First-principles data

Calculations on Hf(Si) in alpha-Si3N4 (on the 6c site with 4 N neighbours at a mean 1.74 Å) with DD-RSH-CAM (remark: this charge state isn't settled) yield a distance from the Hf atom to its nearest neighbour, N (charge +2) of 1.99 Å, a displacement of the Hf atom from the lattice site (charge +2) of 1.65 Å, a distance from the Hf atom to its nearest neighbour, N (charge 0) of 1.98 Å, a displacement of the Hf atom from the lattice site (charge 0) of 0.13 Å, a distance from the Hf atom to its nearest neighbour, N (charge -1) of 1.99 Å and a displacement of the Hf atom from the lattice site (charge -1) of 0.28 Å.

Calculations on the reaction [C2H5O]* + Hf(NMe2)4 → NMe2* + [C2H5O]Hf(NMe2)3 (Hf(NMe2)4 = tetrakis(dimethylamido)hafnium) at a full inhibitor layer of ethanol (bound by EtOH + OH* → C2H5O* + H2O; 5.4 per nm²), less one molecule per cell, on OH-terminated amorphous Al2O3 (7.2 OH nm⁻²) (1.11 nm² cell) with r2SCAN+rVV10 (remark: not checked against measurements; one patch of a glass that a learned potential made; the separated products may be too high; the slab has a lower form) yield a reaction energy (from the separated reactants to the separated products) of -0.03 eV.

With PBEsol + Boltzmann transport with a constant relaxation time, we obtain for rhombohedral BaCu2Ga [R-3m, No. 166] (r2SCAN structure) (remark: the same calculation in r2SCAN missed its lab check on Hall coefficients for a constant mean free path; so anisotropic that a polycrystal's value can lie far from the mean) an ordinary weak-field Hall coefficient at 295 K (negative if electron-like) (field along a) of 0.301 ×10⁻¹⁰ m³/C, an ordinary weak-field Hall coefficient at 295 K (negative if electron-like) (field along c) of 2.19 ×10⁻¹⁰ m³/C and an ordinary weak-field Hall coefficient at 295 K (negative if electron-like) (averaged over directions) of 0.932 ×10⁻¹⁰ m³/C.

Calculations on W on B's site in BN [F-43m] with r2SCAN with HSE06 band edges (remark: spin-orbit coupling matters here, and is left out; less sure for a partly filled d or f shell; a charge may not be stable; the host's gap may be too narrow) yield a transition level above valence band (0/-1) of 5.73 eV and a transition level below conduction band (0/-1) of 0.06 eV.

With optB88-vdW//rev-vdW-DF2, we obtain for the reaction Ta(NH3)Cl4* → Ta(HCl)(NH2)Cl3* on N-terminated ε-TaN(10-11) (remark: the same calculation in rev-vdW-DF2 missed its lab check; only an estimate, as no saddle converged; further bonds break past the saddle) an activation barrier from the adsorbed reactant of 1.85 eV.

With transition-state theory on r2SCAN+rVV10, we obtain for bis(ethylcyclopentadienyl)ruthenium adsorbed on a full inhibitor layer of acetic acid (bound by AcOH → C2H3O2* + ½ H2; 5.6 per nm²), less one molecule per cell, on clean TiN(100) (1.78 nm² cell) (remark: not checked against measurements; its electronic state is in doubt; with estimated vibrations) a Arrhenius activation energy of molecular desorption (250 °C) of 1.23 eV, a log10 of the prefactor of molecular desorption in s⁻¹ (250 °C) of 18.2, a log10 of the rate constant of molecular desorption in s⁻¹ (150 °C) of 3.6, a log10 of the rate constant of molecular desorption in s⁻¹ (250 °C) of 6.4 and a log10 of the rate constant of molecular desorption in s⁻¹ (350 °C) of 8.3.

Calculations on strontium-doped Hf0.5Zr0.5O2 in the polar Pca2_1 phase, Sr on 3.12% of cation sites with compensating V_O on 1.56% of O sites ((001) film at -3% biaxial strain, one quasi-random Zr16Hf15SrO63 cell, single domain, axis 1 the long one and 3 along the polarization as counted from fluorite) with PBEsol (remark: not checked against measurements) yield an elastic constant C11 of 440 GPa, an elastic constant C22 of 359 GPa, an elastic constant C33 of 399 GPa, an elastic constant C23 of 148 GPa, an elastic constant C13 of 147 GPa and an elastic constant C12 of 205 GPa.

With CCSD(T)//ωB97X-D3(BJ), we obtain for the gas-phase dissociative electron attachment e⁻ + Si(allyl)Me3 → SiMe3 + allyl⁻ (remark: not checked against measurements) a thermochemical threshold energy at 0 K of 2.83 eV.